Simulation summary

Crystal, Theory, Remark, Formation energy (against PH3(g) and H2(g)) [eV]
PH₂ on the (0001) surface of ruthenium, r²SCAN+rVV10//rev-vdW-DF2, the same calculation in rev-vdW-DF2 missed its lab check, -2.48